{"formula": "YRh4GaSn2", "sg": "#166", "case": "119Sn Mössbauer spectrum", "xc": "r2SCAN", "Sn isomer shift relative to CaSnO3 or SnO2 [mm/s]": 1.44, "tin quadrupole splitting Δ [mm/s]": -1.20, "electric field gradient Vzz at Sn [×10²¹ V/m²]": 14.5, "asymmetry parameter of the electric field gradient at Sn": 0.00}
{"formula": "Ba2Ga2Al", "sg": "#12", "xc": "r2SCAN", "plasma frequency ωp [eV]": 1.79, "√⟨v_F²⟩ [×10⁵ m/s]": 2.89, "ρλ [×10⁻¹⁶ Ω m²]": 47.4, "minimum plasma energy ħω_p [eV]": 1.58, "plasma frequency along the direction where it is highest [eV]": 2.11, "resistivity scaling figure of merit ρλ for the best axis [×10⁻¹⁶ Ω m²]": 37.5}
{"formula": "Na2ZnGeO4", "sg": "Pc", "xc": "r2SCAN", "Pugh's ratio B/G": 2.63, "longitudinal sound velocity [km s⁻¹]": 5.50, "shear sound velocity [km s⁻¹]": 2.76, "average sound velocity [km s⁻¹]": 3.10, "TD [K]": 390, "lower limit of lattice thermal conductivity [W/m·K]": 1.1}
{"formula": "PbRhTeO6", "sg": "#163", "xc": "r2SCAN", "Te–O nearest-neighbor distance [Å]": 1.95, "Rh–O nearest-neighbor distance [Å]": 1.99, "Pb–O nearest-neighbor distance [Å]": 2.53}
{"formula": "C5H8BF3N2", "sg": "#11", "xc": "HSE06", "calculated Eg [eV]": 5.2}
{"formula": "YMn2C2", "sg": "#70", "xc": "r2SCAN", "absorptive part of the interband relative permittivity at 0.5 eV": 76, "absorptive part of the interband relative permittivity at 0.75 eV": 32, "absorptive part of the interband relative permittivity at 1 eV": 21, "absorptive part of the interband relative permittivity at 1.25 eV": 24, "absorptive part of the interband relative permittivity at 1.5 eV": 19, "absorptive part of the interband relative permittivity at 2 eV": 16}
{"formula": "Y4Co3Ge8", "sg": "Pmm2", "xc": "r2SCAN", "reflection dip wavelength λ_dip [nm]": 740, "reflectance R(λ_dip) [%]": 43}
{"formula": "Ba2Pd2GaAl", "sg": "#72", "xc": "r²SCAN+rVV10", "plasma frequency ωp [eV]": 4.04, "√⟨v_F²⟩ [×10⁵ m/s]": 5.16, "ρλ [×10⁻¹⁶ Ω m²]": 16.2, "minimum plasma energy ħω_p [eV]": 1.75, "plasma frequency along the direction where it is highest [eV]": 4.80, "resistivity scaling figure of merit ρλ for the best axis [×10⁻¹⁶ Ω m²]": 11.7}
{"formula": "Sr4Mg3Zn", "sg": "#123", "xc": "r2SCAN", "Fermi-level DOS projected onto Sr 4d orbitals (per eV per Sr atom)": 0.97, "Fermi-level DOS projected onto Zn 3d orbitals (per eV per Zn atom)": 0.005}
{"formula": "KCmSe2", "sg": "#166", "xc": "r²SCAN+rVV10 shifted to the HSE06 gap", "direct absorption onset at α = 1 μm⁻¹ [eV]": 3.17, "calculated excess of the optical onset over the energy gap [eV]": 0.40, "direct absorption onset at α = 10 μm⁻¹ [eV]": 3.34, "direct absorption coefficient at 589 nm [per μm]": 0.00, "ideal solar cell efficiency η (thickness L = 0.5 μm, direct absorption) [%]": 2.7}
{"formula": "Gd3RuO7", "sg": "Cmcm", "xc": "HSE06", "calculated Eg^dir [eV]": 2.34}
{"formula": "YTi3Bi4", "sg": "Fmmm", "xc": "r2SCAN", "interband ε2 averaged over 800–2500 nm": 32}
{"formula": "LaNiPdSnSb", "sg": "#129", "xc": "r2SCAN", "mean net atomic charge of La from Bader analysis [e]": 1.57, "mean net atomic charge of Ni from Bader analysis [e]": -0.34, "mean net atomic charge of Pd from Bader analysis [e]": -0.99, "mean net atomic charge of Sn from Bader analysis [e]": 0.19, "mean net atomic charge of Sb from Bader analysis [e]": -0.43}
{"formula": "CaIrZnIn", "sg": "C2/m", "xc": "r2SCAN", "volume per atom [Å³ per atom]": 21}
{"formula": "MoPdP2", "sg": "#194", "xc": "r2SCAN", "lightness in the CIE L*a*b* color space": 76, "a* coordinate in CIELAB color space": -1, "CIELAB b*": 3, "chroma C*": 4}
{"formula": "Sc2OsIr", "sg": "#225", "xc": "r2SCAN", "Sc 3d orbital occupancy per atom": 1.9, "DOS-weighted average of E − EF over occupied Sc 3d states [eV]": -2.18, "Os 5d orbital occupancy per atom": 7.3, "DOS-weighted average of E − EF over occupied Os 5d states [eV]": -1.71, "Ir 5d orbital occupancy per atom": 8.1, "DOS-weighted average of E − EF over occupied Ir 5d states [eV]": -2.56}
{"formula": "Mg2Al3", "sg": "#166", "xc": "r2SCAN", "lightness in the CIE L*a*b* color space": 95, "a* coordinate in CIELAB color space": 0.00, "CIELAB b*": -2, "chroma C*": 2}
{"formula": "Ru6Al5P", "sg": "Immm", "xc": "r2SCAN", "second-order elastic constant C44 [GPa]": 121, "second-order elastic constant C55 [GPa]": 126, "second-order elastic constant C66 [GPa]": 115}
{"formula": "La6Ag3Zn", "sg": "P21/m", "xc": "r2SCAN", "volume per atom [Å³ per atom]": 30}
{"formula": "Rb2Pd3S4", "sg": "#69", "xc": "r2SCAN", "mean net atomic charge of Rb from Bader analysis [e]": 0.84, "mean net atomic charge of Pd from Bader analysis [e]": 0.27, "mean net atomic charge of S from Bader analysis [e]": -0.62}
{"formula": "Y3Mg2Al", "sg": "#164", "xc": "r2SCAN", "ΔEf [eV atom⁻¹]": -0.2}
{"formula": "V12PtSn3", "sg": "#47", "xc": "r2SCAN", "Fermi-level DOS projected onto V 3d orbitals (per eV per V atom)": 1.13, "Fermi-level DOS projected onto Pt 5d orbitals (per eV per Pt atom)": 0.36, "Fermi-level DOS projected onto Sn 5s orbitals (per eV per Sn atom)": 0.013, "Fermi-level DOS projected onto Sn 5p orbitals (per eV per Sn atom)": 0.16}
{"formula": "AlPTe4", "sg": "#112", "xc": "r²SCAN+rVV10", "volume per atom [Å³ per atom]": 35}
{"formula": "PbScPuO6", "sg": "P-31c", "xc": "r²SCAN+U", "Pu 6d orbital occupancy per atom": 1.6, "barycentre of the filled part of the Pu 6d band referenced to the valence band edge Ev [eV]": -3.75, "Pu 5f orbital occupancy per atom": 4.7, "barycentre of the filled part of the Pu 5f band referenced to the valence band edge Ev [eV]": -2.27, "O 2p orbital occupancy per atom": 4.6, "barycentre of the filled part of the O 2p band referenced to the valence band edge Ev [eV]": -2.56}